First-principles data

SiSn (P4322), (001) surface, 8.9 Å film, hydrogen-capped
functional: DFT-HSE06
distance between the slab's top and bottom atomic planes, not counting H: 7.600 angstrom
minimum interatomic distance excluding H atoms: 2.347 angstrom

ordered Si0.5Ge0.5 (Cm, no. 8), (010) slab, H-terminated 5.9 Å slab
functional: DFT-r2SCAN
distance between the slab's top and bottom atomic planes, not counting H: 3.912 angstrom
minimum interatomic distance excluding H atoms: 2.340 angstrom

Ge2Si (P-3m1, no. 164), (10-10) slab, H-terminated 13.7 Å slab
functional: DFT-HSE06
distance between the slab's top and bottom atomic planes, not counting H: 12.59 angstrom
minimum interatomic distance excluding H atoms: 2.350 angstrom